H2 O7 Si3 (#5) by r2SCAN+rVV10 => ρ 2.37 g/cc, formation energy with respect to competing phases 24 meV atom⁻¹, atomization energy per atom 5.79 eV per atom; vs experimental value: H2 O7 Si3 (silhydrite): density 2.14 g/cm³
Mn4 N5 P1 (#5) by r2SCAN => ρ 4.92 g/cc, atomization energy per atom 4.63 eV per atom, D(EF) 0.20 per eV per atom
Ag1 Au1 Cl4 Tl2 (#69) by r2SCAN => ρ 6.28 g/cc, formation energy with respect to competing phases 34 meV atom⁻¹, atomization energy per atom 2.78 eV per atom
Ir1 Lu1 Zn2 (#225) by PBE => ρ 12.58 g/cc, formation energy with respect to competing phases 150 meV atom⁻¹, atomization energy per atom 3.82 eV per atom, D(EF) 0.65 per eV per atom
KMn3CuP3 (Pmm2) by r2SCAN => ρ 3.94 g/cc, formation energy with respect to competing phases 32 meV atom⁻¹, atomization energy per atom 3.61 eV per atom, D(EF) 0.24 per eV per atom
MgNi4Al3 (R-3m) by r2SCAN => ρ 5.81 g/cc, atomization energy per atom 4.43 eV per atom, D(EF) 0.447 per eV per atom
Cs1 F4 Ho1 (#12) by r2SCAN+rVV10 => ρ 5.29 g/cc, formation energy with respect to competing phases 41 meV atom⁻¹
Bi1 O2 Rb1 (#15) by r2SCAN => ρ 6.34 g/cc, atomization energy per atom 3.64 eV per atom